Simulation summary

Crystal	Symmetry	Method	Remark	Result
bismuth antimonide	R3m, No. 160	HSE03	doubtful: the gap is so narrow that the bands may be crossed or inverted	theoretical band gap 0.1 eV
ordered Sc$_{0.5}$In$_{0.5}$N	R$\bar{3}$m, No. 166	DFT (PBE)	-	static permittivity 50